DFT results

MgO, Fe_Mg center, charge 0, spin 2, about C2h symmetry, nucleus: Fe with 6 O at 2.12 to 2.15 Å, part of the defect and with the most spin by DD-PBE0 on HSE06 geometries (remark: transition-metal guests' couplings missed their lab check; the orbital term is left out, and may be large) => ⁵⁷Fe isotropic HFC constant -22.1 MHz, ⁵⁷Fe dipolar hyperfine parameter A_dip (A∥ = A_iso + 2A_dip) 5.83 MHz